Simulation summary

Formula; Symmetry; Theory; Kurtz–Perry effective second-harmonic generation coefficient dKP [pm/V]; Maximum SHG coefficient d for parallel pump and harmonic polarizations [pm/V]; Miller coefficient [pm/V]
barium hexafluorophosphate (Ba(PF6)2); P-4m2; r²SCAN; 0.32; 0.44; 0.557